Calculated properties

formula & case & method & remark & core-electron binding energy shift ΔCEBE of Ga 2p from the Ga mean in the defect-free film [eV] \\
\hline
low-density a-InGaZnO4 (ρ = 5.24 g/cm³) & Ga atom (neighbours O at 1.83, 1.85 and 1.90 Å; H at 1.60 Å; nearest metal Zn at 3.13 Å; 1.6 Å from the defect) at an O vacancy holding one H (charge +1; as H on metal; the missing O was bonded to 2 In, 1 Ga and 1 Zn; nearest metals Ga at 1.8 Å, Zn at 2.0 Å, In at 2.5 Å, In at 3.1 Å and In at 3.7 Å) & HSE06 ΔSCF on r2SCAN geometries & not checked against measurements; a learned potential made the glass; without the cell's charged background, about 0.2 eV higher per unit of positive charge & -0.19 \\